Calculated properties

[PET-OMat-S+D3(BJ) (machine-learned potential)] InGa2AlSe6 in C2/c, (001) surface, 13.0 Å film: surface energy per unit area = 0.46 J/m2
[r²SCAN] HfZr2Zn3 in P4/mmm, (110) surface, 4.6 Å film: calculated band gap = 0.00 eV